r²SCAN+rVV10//rev-vdW-DF2 gives chd adsorbed on Mo(110) precovered with 1.7 PhEt per nm² (1.75 nm² cell, PhEt: ethylbenzene, chd: 1,3-cyclohexadiene) (remark: the same calculation in rev-vdW-DF2 missed its lab check on clean surfaces; the search may have missed a lower arrangement of the layer) an Ead (negative = bound) of -2.53 eV.
rev-vdW-DF2 gives SiI4 adsorbed on the Co/Si termination of CoSi2(110) (remark: this method missed its lab check) an Ead (negative = bound) of -1.26 eV and an E_form (ref. HI(g), SiH4(g), H2(g)) of -3.93 eV.
RPBE//rev-vdW-DF2 predicts that Ir(EtCp)(chd) adsorbed on Ir(100) (chd: 1,3-cyclohexadiene) (remark: the same calculation in rev-vdW-DF2 missed its lab check; an adsorbed state has a lower form, perhaps behind a barrier) has an Ead (negative = bound) of 0.07 eV and a ΔEf (vs. Ir(s), CH4(g), H2(g)) of 15.94 eV.
optB88-vdW//rev-vdW-DF2 predicts that TiF4/Al-terminated Al3Ti(110) with an F precoverage of 15.0 nm⁻² (1.4 nm² cell) (remark: the same calculation in rev-vdW-DF2 missed its lab check on clean surfaces; the surface itself rearranges; an adsorbed state may be short-lived; the layer has a lower arrangement that the search missed; may include a further rebuilding of the surface) has an Ead (negative = bound) of -0.47 eV.